DFT results

With r2SCAN ΔSCF on r2SCAN+rVV10 geometries, we obtain for a surface Hf atom (bonded to 6 O, and to O of the adsorbate; 0.8 Å below the adsorbate-free surface's top heavy atom; one of 2 alike) beside reacted hexafluoroacetylacetone (enol) (split into C5HF6O2 (on Hf) and H (on O)) on clean monoclinic HfO$_{2}$($\bar{1}$11) slab (adsorption density 0.76 nm⁻²) (remark: its lab check passed, but had no case like this; its calibration, in a metal, may not carry over; other products may be lower; less sure for a transition metal in a compound) a core-level Hf 4f7/2 binding energy (from the vacuum level of the adsorbate-free surface, calibrated to one measured line) of 21.42 eV. With PBEsol ΔSCF on r2SCAN+rVV10 geometries, we obtain for a Hf atom (in C6H20GeHfN3O3; bonded to 3 N and O, and to O of the surface) of the adsorbed product of the step Ge-O-H* + Hf(NMe2)4 → Ge-O-Hf(NMe2)3* + HNMe2 (earlier: GeCl4 binds at O-H and loses Cl as HCl, then H2O replaces the grafted group's Cl with OH, releasing HCl (three times)) on OH-terminated α-cristobalite SiO$_{2}$(101) bearing 4.9 single Si–OH groups per square nanometer (adsorption density 0.61 nm⁻²) (remark: its lab check passed, but had no case like this; its calibration, in a metal, may not carry over; the product may have lower forms; less sure for a transition metal in a compound) a core-level Hf 4f7/2 binding energy (from the vacuum level of the adsorbate-free surface, calibrated to one measured line) of 20.50 eV.